{"compound": "orthorhombic AgBiNa2", "space_group": "Cmcm", "method": "PET-OMAD-S+D3(BJ) (machine-learned potential)", "bulk modulus [GPa]": 30}
{"compound": "monoclinic C2Cl4S2", "space_group": "P21/c", "system": "P = 3 GPa", "method": "HSE06+D3(BJ)", "calculated smallest direct gap [eV]": 4.128}
{"compound": "C40 Si2V", "space_group": "P6222", "system": "(11-20) plane strained biaxially by +1%", "method": "WC", "density of states within about 0.2 eV of the Fermi level [states/eV per atom]": 0.597}
{"compound": "trigonal La3S6Sc", "space_group": "P3m1", "method": "PBEsol", "static permittivity": 21.9}
{"compound": "rhombohedral Bi2PbS4", "space_group": "R-3m", "method": "r2SCAN+rVV10", "hole mass (harmonic mean over directions) [m_e]": 0.689}
{"compound": "chi-Co3W", "system": "[0001] axis strained uniaxially by -3%", "method": "BEEF-vdW", "density of states within about 0.2 eV of the Fermi level [states/eV per atom]": 0.605, "spin polarisation near the Fermi level [%]": -33.10, "largest spin moment on one atom [μB]": 0.384, "energy relative to the unstrained cell [meV/atom]": 16.01, "uniaxial stress, positive in tension [GPa]": -14.40}
{"compound": "cubic HK", "space_group": "Pm-3m", "system": "at the lattice parameters of RbH", "method": "rSCAN", "calculated band gap [eV]": 2.47}
{"compound": "rhombohedral CsLiNaP", "space_group": "R3m", "method": "HSE06", "calculated band gap [eV]": 0.71}
{"compound": "rhombohedral ordered Sc0.5Ga0.5N", "space_group": "R-3m", "system": "[0001] axis strained uniaxially by -2%", "method": "PBEsol", "energy relative to the unstrained cell [meV/atom]": 5.146, "uniaxial stress, positive in tension [GPa]": -7.756}
{"compound": "hcp Fe", "system": "(11-20) plane strained biaxially by -0.75%", "method": "HSE06", "calculated band gap [eV]": 0.00, "experiment": "unstrained Fe (phase not stated): band gap = 0 eV (a metal, no gap)"}
{"compound": "NbV3O10", "space_group": "Pm", "method": "rVV10", "remark": "doubtful: the cell and its end members may not have kept one structure", "energy of mixing from V2O5 and Nb2O5 in the P21/m structure [meV/atom]": 13.46}
{"compound": "orthorhombic Ga3Hf2Ir3Mg3Ti", "space_group": "Imm2", "system": "(001) plane strained biaxially by +2.4%", "method": "PET-OMAD-S (machine-learned potential)", "volume [Å³ per atom]": 15.9}
{"compound": "β-As2Te3", "space_group": "R-3m", "system": "uniaxial strain ∥ [0001]: -4.5%, transverse dimensions constant", "method": "rVV10", "energy relative to the unstrained cell [meV/atom]": 10.73, "uniaxial stress, positive in tension [GPa]": -2.831}
{"compound": "cubic ordered Ba0.25Sr0.75O", "space_group": "Pm-3m", "system": "(001) plane strained biaxially by -1%", "method": "optB88-vdW", "remark": "without LO-TO splitting", "top optical phonon [cm⁻¹]": 323}
{"compound": "trigonal AlGaSTe", "space_group": "P3m1", "system": "(0001) plane strained biaxially by -2.4%", "method": "DD-r2SCANH", "calculated smallest direct gap [eV]": 1.945}
{"compound": "tetragonal AgCl4Cu3", "space_group": "I-42m", "system": "(001) plane strained biaxially by +0.8%", "method": "HSEsol", "lowest optical phonon at the zone centre (negative if imaginary) [cm⁻¹]": 33.46}
{"compound": "tetragonal Al3Ru2Ti", "space_group": "P4/mmm", "method": "PET-OMat-S (machine-learned potential)", "shear modulus (Hill average) [GPa]": 76.15, "Young's modulus (Hill average) [GPa]": 194.1, "elastic constant C11 [GPa]": 245.6, "elastic constant C12 [GPa]": 106.3, "elastic constant C13 [GPa]": 111.2, "elastic constant C33 [GPa]": 165.4}
{"compound": "monoclinic Ca2Ga3Ge", "space_group": "Cm", "method": "r2SCAN", "energy of formation [eV per atom]": -0.54}
{"compound": "cubic CsNaO6Ta2", "space_group": "Fm-3m", "method": "HSE06", "calculated smallest direct gap [eV]": 3.429}
{"compound": "tetragonal BiTi2", "space_group": "I4/mmm", "method": "PBEsol", "lowest optical phonon at the zone centre (negative if imaginary) [cm⁻¹]": 67.63}
{"compound": "CuGaSnSe4", "space_group": "I-4", "method": "PBEsol", "remark": "without LO-TO splitting", "top optical phonon [cm⁻¹]": 241}
{"compound": "RbCs2Bi", "space_group": "Fm-3m", "method": "LDA", "lowest optical phonon at the zone centre (negative if imaginary) [cm⁻¹]": 29.98}
{"compound": "orthorhombic Al3Co6Cr2V", "space_group": "Immm", "method": "PET-OMat-S (machine-learned potential)", "shear modulus (Hill average) [GPa]": 100.2, "Young's modulus (Hill average) [GPa]": 256.5, "highest zone-centre vibration of the computed cell [cm⁻¹]": 380.1, "energy of mixing from CrCo2Al and VCo2Al in the Fm-3m structure [meV/atom]": -7.782, "Poisson's ratio (Hill average)": 0.280, "longitudinal speed of sound in a polycrystal [km/s]": 6.851}
{"compound": "rhombohedral Cu2SbSn", "space_group": "R3m", "method": "MS1", "remark": "doubtful: it includes the strain energy of another functional's geometry", "energy of formation [eV per atom]": 0.09}
{"compound": "tetragonal B2La2NiPdRh4", "space_group": "I4/mmm", "method": "PBEsol", "volume [Å³ per atom]": 14.9}
{"compound": "triclinic As3GeHg2PSi", "space_group": "P1", "method": "PET-OMat-S (machine-learned potential)", "bulk modulus [GPa]": 57}
{"compound": "monoclinic Co2NiP6Si3", "space_group": "C2", "method": "PBEsol", "remark": "without LO-TO splitting", "top optical phonon [cm⁻¹]": 521}
{"compound": "trigonal BiCaI6K", "space_group": "P312", "method": "PBEsol", "mean electron mass [electron masses]": 0.88}
{"compound": "tetragonal ordered Ge0.125Si0.875C", "space_group": "P-4m2", "method": "GFN1-xTB (tight binding)", "hole mass (harmonic mean over directions) [m_e]": 0.735}
{"compound": "rhombohedral Al2In3P4Sb", "space_group": "R3m", "system": "at the lattice parameters of In3Al2As4Sb", "method": "PBEsol", "lowest optical phonon at the zone centre (negative if imaginary) [cm⁻¹]": 32.97}
{"compound": "tetragonal BaEu4Sc", "space_group": "P4/mmm", "method": "PBEsol", "bulk modulus [GPa]": 17}
{"compound": "orthorhombic SnTi3", "space_group": "Pmmn", "system": "at the lattice parameters of Ti3Al", "method": "mBEEF", "density of states within about 0.2 eV of the Fermi level [states/eV per atom]": 0.978}